DFT results

Within mTASK, In3ScO6 (space group #148) is found to have a mean electron effective mass of 0.30 electron masses.